Crystal & Symmetry & Theory & Remark & Volume [Å^3/atom] \\
\hline
ordered Hf0.5Ti0.5NiGe & Cm & SevenNet-l3i5 (machine-learned potential) & - & 16 \\
ordered Zr0.75Ti0.25O2 & Cm & DFT (r2SCAN) & - & 14 \\
Ga3NAsSb & Imm2 & MACE-MPA-0 (machine-learned potential) & doubtful: it relaxed to a cell whose proportions differ from the given one's by over 8% & 21 \\
Ru2MnAs & Fm-3m & DFT-PBEsol & - & 13 \\
BiSbGeO5 & Cm & DFT-PBEsol & - & 14 \\
BaSrUCoO6 & F-43m & DFT-PBEsol & doubtful & 14 \\
Nb2WMo & P4/mmm & PET-OMat-S (machine-learned potential) & - & 17 \\
IrCr & P-6m2 & r²SCAN+rVV10 & - & 13 \\
Ni4ZrHf2As4 & I-42m & DFT-PBEsol & - & 17 \\
Ge2SnF8 & C2/m & rev-vdW-DF2 & - & 15 \\
In2GaPBi2 & F222 & SevenNet-l3i5 (machine-learned potential) & - & 33 \\
Mg2Zn2SnSiO8 & C2/m & DFT-PBEsol & - & 11 \\